Simulation summary

formula & space group & case & theory & result \\
\hline
TaAlCu$_4$ & F$\bar{4}$3m & - & EAM (force field) & arithmetic mean of the Voigt and Reuss shear moduli 49.67 GPa; E$_{VRH}$ 129.8 GPa; elastic stiffness c11 158.9 GPa; elastic stiffness c12 88.03 GPa; elastic stiffness c44 62.30 GPa; frequency of the highest optical mode at Γ in the computed cell 370.1 cm-1 \\
TiNi$_2$Te$_3$ & P2$_1$/m & Hf incorporated on the Ti sublattice, 1 of 4 replaced & HSE06 & density of electronic states g(E) within roughly 0.4 eV on either side of the Fermi level 0.519 states/eV per atom \\